First-principles data

r²SCAN ΔSCF gives the C–P complex (C_Si–P_Si) in 4H-silicon carbide in P63mc, No. 186 (4H polytype, charge +1, on the Si site with 4 C at 1.88 to 1.89 Å, atom: P with 4 C at 1.81 to 1.87 Å, part of the defect) (remark: such values missed their lab check, which had only other elements) a P 2p binding energy minus that of phosphorus substituting for silicon in charge state +1 of -0.04 eV, an initial-state component of the P 2p XPS chemical shift, referenced to phosphorus substituting for silicon in the +1 charge state of 0.00 eV and a P 2p XPS shift due to final-state effects (referenced to phosphorus substituting for silicon in the +1 charge state) of -0.04 eV.
PBEsol ΔSCF on r²SCAN geometries gives the O–P complex (O_S–P_S) in molybdenite (molybdenum disulfide) in P63/mmc, No. 194 (2H polytype, at the measured lattice, charge -1, atom: P with 3 Mo at 2.44 Å and 1 O at 2.81 Å, part of the defect) (remark: such values missed their lab check, which had only other elements) a P 2p binding energy minus that of phosphorus substituting for sulfur in charge state -1 of 0.00 eV.
HSE06 ΔSCF on r²SCAN geometries gives the P–Ga complex (P_N–Ga_i) in GaN (gallium nitride) (charge +3, atom: P with 5 Ga at 2.24 to 2.42 Å, part of the defect) (remark: such values missed their lab check, which had only other elements) a P 2p binding energy minus that of phosphorus substituting for gallium in charge state +2 of -4.44 eV.
PBEsol ΔSCF on r²SCAN geometries gives a P-on-Si substitution (P_Si) in zinc-blende Si0.5Ge0.5 (an ordered alloy, charge +1, atom: P with 4 Ge at 2.41 Å, part of the defect) (remark: such values missed their lab check, which had only other elements; metastable, as the same atoms form a lower defect; one k-point can split like atoms by about 0.3 eV) a P 2p binding energy minus that of phosphorus substituting for germanium in charge state +1 of -0.24 eV.
PBEsol ΔSCF on r²SCAN geometries predicts that the Ge–P complex (Ge_Si–P_Si) in alpha-quartz silica (charge +1, atom: P with 4 O at 1.53 to 1.54 Å, part of the defect) (remark: such values missed their lab check, which had only other elements) has a P 2p binding energy minus that of phosphorus substituting for silicon in charge state +1 of -0.15 eV.
HSE06 ΔSCF on r²SCAN geometries gives the C–P complex (C_N–P_Si) in sinoite (disilicon dinitride oxide) (charge 0, atom: P with 1 O at 1.60 Å, 1 C at 1.65 Å and 2 N at 1.67 to 1.68 Å, part of the defect) (remark: such values missed their lab check, which had only other elements) a P 2p binding energy minus that of phosphorus substituting for silicon in charge state +1 of -1.90 eV.
PBEsol ΔSCF on r²SCAN geometries gives P on Si's site next to P on Si's site in β-Si3N4 in P63/m (charge -2, atom: P with 2 N at 1.79 to 1.80 Å and 1 Si at 2.23 Å, part of the defect) (remark: such values missed their lab check, which had only other elements) a P 2p binding energy minus that of phosphorus substituting for silicon in charge state +1 of -6.17 eV.
PBEsol ΔSCF on r²SCAN geometries gives the B–P complex (B_Ge–P_Ge) in Ge (germanium) (at the measured lattice, charge 0, atom: P with 1 B at 2.06 Å and 3 Ge at 2.45 Å, part of the defect) (remark: such values missed their lab check, which had only other elements; one k-point can split like atoms by about 0.3 eV; less sure, as charge may have moved towards the hole) a P 2p binding energy minus that of phosphorus substituting for germanium in charge state +1 of -0.13 eV.
PBEsol ΔSCF on r²SCAN geometries predicts that a P interstitial (P_i) in GaP (gallium phosphide) (charge -1, atom: P with 1 P at 2.12 Å and 2 Ga at 2.25 to 2.29 Å, part of the defect) (remark: such values missed their lab check, which had only other elements) has a change in phosphorus 2p binding energy from its perfect-crystal value of -1.22 eV.
PBEsol ΔSCF on r²SCAN geometries predicts that the vacancy–H complex (V_In–H_i) in InP (indium phosphide) (charge -2, atom: P with 3 In at 2.52 to 2.53 Å, 2.2 Å from the defect) (remark: such values missed their lab check, which had only other elements; one k-point can split like atoms by about 0.3 eV) has a change in phosphorus 2p binding energy from its perfect-crystal value of -0.94 eV.
HSE06 ΔSCF on r²SCAN geometries predicts that a P-on-O substitution (P_O) in α-alumina in R-3c, No. 167 (charge -1, atom: P with 4 Al at 2.09 to 2.16 Å, part of the defect) (remark: such values missed their lab check, which had only other elements) has a P 2p binding energy minus that of phosphorus substituting for aluminum in charge state +2 of -11.30 eV.